formula & case & functional & remark & result \\
\hline
gaseous SiF(OSiH3) & name: fluoro(siloxo)silicon & binary-encounter-Bethe (BEB) theory on Hartree-Fock orbitals with an ωB97M-V threshold & this method missed its lab check & maximum total electron ionization cross section σ_max 8.63 Å² \\
gaseous Hf(SH)3 & name: tris(sulfanyl)hafnium & binary-encounter-Bethe (BEB) theory on G0W0 levels//ωB97X-D3(BJ) & not checked against measurements & maximum total electron ionization cross section σ_max 17.9 Å²; incident electron energy at maximum ionization cross section 60 eV \\
gaseous AlF3(CO) & name: carbonyltrifluoroaluminium & binary-encounter-Bethe (BEB) theory on G0W0 levels//ωB97X-D3(BJ) & this method missed its lab check & maximum total electron ionization cross section σ_max 8.25 Å² \\
gaseous WO2(OtBu)2 & name: bis(tert-butoxo)dioxotungsten & binary-encounter-Bethe (BEB) theory on G0W0 levels//ωB97X-D3(BJ) & not checked against measurements & maximum total electron ionization cross section σ_max 33.4 Å²; incident electron energy at maximum ionization cross section 80 eV \\